Calculated properties

Formula; System; Functional; Remark; Result
Ti5Si4(100)/LuVO4(100) stack; -; r2SCAN+rVV10; -; "shortest interatomic distance across the interface 1.72 Å; interface dipole potential step ΔV -0.96 eV"
crystalline Zr3Lu on Al2O3, with 2 O/nm² at the interface; -; r2SCAN meta-GGA; a learned potential made the glass; "separated-electrode WF 3.395 eV; unrelaxed Wad 4.252 J/m2"
F-43m CdSe(110) on Cmce Ba5Sb4(201); -; r2SCAN+rVV10; -; "work of interfacial separation 1.06 J/m2; shortest interatomic distance across the interface 2.75 Å; interface dipole potential step ΔV 1.42 eV"
crystalline NbOs on amorphous ZrO2; -; r2SCAN meta-GGA; a learned potential made the glass; "separated-electrode WF 4.285 eV; unrelaxed Wad 3.702 J/m2"
InGaN2(110) [wurtzite (10-10)] deposited on BaPdS2(010); -; r2SCAN+rVV10 with HSE06 band edges; -; "VBO (InGaN2 relative to BaPdS2) 0.00 eV; CBO (InGaN2 relative to BaPdS2) 0.40 eV"
Na2Te(111)/CaMg2N2(0001) stack; -; r2SCAN+rVV10; -; "work of interfacial separation 0.35 J/m2; shortest interatomic distance across the interface 2.74 Å; interface dipole potential step ΔV -0.49 eV"
Fm-3m Ag(110) on Ama2 Sr2SnS4(010); -; r2SCAN+rVV10; this method failed a lab check: work of separation; work of interfacial separation 0.72 J/m2
BaCu2O2(001) deposited on cubic PbTiO3(100); -; r2SCAN+rVV10 with HSE06 band edges; -; "VBO (BaCu2O2 relative to PbTiO3) 0.39 eV; CBO (BaCu2O2 relative to PbTiO3) 0.27 eV"
Cl in Cu at 650 K; -; r2SCAN meta-GGA; -; "free energy change per solute atom on segregation from the bulk to grain boundaries -1.073 eV; segregation energy at the most favourable site -1.339 eV; solute misfit volume 8.566 Å³"
hexagonal NbN(10-12)/NiO(100) interface; -; r2SCAN+rVV10 with HSE06 band edges; this method failed a lab check: a barrier's change between two metals on one substrate; "Ec − EF at the interface 2.58 eV; EF − Ev at the interface 2.05 eV"
SiO2(amorphous)/HfO2(largely crystalline) with a layer of 50% Ba–50% Sr mixed oxide; -; r2SCAN with HSE06's opening; a learned potential made the glass; calculated slab bandgap 4.634 eV
KTaO3/YGa0.5In0.5O3 on YGa0.5In0.5O3(001); -; a dielectric-dependent hybrid with spin–orbit coupling; this method failed a lab check: barrier for electrons; CBO (YGa0.5In0.5O3 relative to KTaO3) 1.690 eV
Ge_Si substitutional defect at the interface between Al(001) and Si(001); incorporated dose: 0.42x10^14 at/cm2; r2SCAN meta-GGA; "an idealized interface; this method failed its lab check"; Schottky barrier height change for electrons relative to the clean interface 0.00 eV
largely disordered Zr3Lu on amorphous ZrO2 with 7 O/nm² between them; -; r2SCAN with HSE06 band edges; "a learned potential made the glass; doubtful"; EF − Ev at the interface 4.342 eV
Ga_Si substitutional defect at the interface between Al(001) and Si(001); incorporated dose: 1.69x10^14 at/cm2; r2SCAN meta-GGA; "another sort of site lies lower; the contact is strongly strained; an idealized interface; this method failed its lab check"; "relative energy when substituting for Si in the bulk-like region of Si (main interface site = 0) 0.64 eV; energy for Si-site substitution in the sixth atomic plane of Si with respect to the main interfacial site 0.61 eV; ΔE (substituting for Si in Si atomic layer 3, relative to the main interface site) 0.39 eV; energy difference ΔE (substitutional site in the 2nd Si atomic plane minus main interfacial site) 0.36 eV; energy on the substitutional site in the first atomic layer of Si relative to the main interface site 0.00 eV; energy on the substitutional site in the first atomic layer of Al relative to the main interface site -0.33 eV"
MgS/Al0.75Ga0.25As0.9375Sb0.0625 on Ge(110); -; HSE06 with spin–orbit coupling; this method failed a lab check: barrier for electrons; CBO (Al0.75Ga0.25As0.9375Sb0.0625 relative to MgS) -0.177 eV
CaAg(111)/GaTe(20-1) stack; -; r2SCAN+rVV10; this method failed a lab check: work of separation; work of interfacial separation 0.55 J/m2
CuAu3(111)/Hf2N2S(0001) stack; -; r2SCAN+rVV10; this method failed a lab check: work of separation; work of interfacial separation 1.02 J/m2
TeO2(101)/hexagonal BN(0001) stack; -; r2SCAN+rVV10; -; "work of interfacial separation 0.30 J/m2; shortest interatomic distance across the interface 3.14 Å; interface dipole potential step ΔV 0.24 eV"
LaSF(001) deposited on KZnF3(100); -; r2SCAN+rVV10 with HSE06 band edges; -; "VBO (LaSF relative to KZnF3) 1.87 eV; CBO (LaSF relative to KZnF3) -2.15 eV"
crystalline W3TiN4 on Al2O3, with 7 O/nm² at the interface; -; r2SCAN meta-GGA; "a learned potential made the glass; this method failed its lab check"; effective work function 5.546 eV
PtO2/HfNCl van der Waals heterostructure; -; r2SCAN+rVV10; -; "interface binding energy 14.85 meV/Å^2; van der Waals gap 2.942 Å; potential step due to the interface dipole 0.07 eV"
AlAs0.0625Sb0.9375/Al0.6875Ga0.3125Sb on AlAs0.0625Sb0.9375(001); -; HSE06 with spin–orbit coupling; -; "CBO (Al0.6875Ga0.3125Sb relative to AlAs0.0625Sb0.9375) 0.030 eV; VBO (AlAs0.0625Sb0.9375 relative to Al0.6875Ga0.3125Sb) -0.189 eV; calculated bandgap of AlAs0.0625Sb0.9375 1.524 eV; calculated bandgap of Al0.6875Ga0.3125Sb 1.365 eV"
Pm-3m ScPd3(111) on R-3c TeO3(0001); -; r2SCAN+rVV10; this method failed a lab check: work of separation; work of interfacial separation 4.03 J/m2